Q: What does scalar-relativistic r²SCAN give for a pair of neutral Te and Pt atoms in vacuum (lowest electronic state found, classical scattering by the repulsive part of the potential, Pt striking Te at rest, by laboratory energy) (remark: not checked against measurements)?
A: The nuclear stopping cross section (at 253 eV) is 687 eV Å², the nuclear stopping cross section (at 759 eV) is 1380 eV Å², the nuclear stopping cross section (at 2529 eV) is 2680 eV Å² and the nuclear stopping cross section (at 7587 eV) is 4530 eV Å².

Q: What does scalar-relativistic r²SCAN give for a pair of neutral Mo and Sn atoms in vacuum (lowest electronic state found, classical scattering by the repulsive part of the potential, Sn striking Mo at rest, by laboratory energy) (remark: not checked against measurements)?
A: The nuclear stopping cross section (at 224 eV) is 594 eV Å², the nuclear stopping cross section (at 671 eV) is 1110 eV Å², the nuclear stopping cross section (at 2237 eV) is 2070 eV Å² and the nuclear stopping cross section (at 6712 eV) is 3380 eV Å².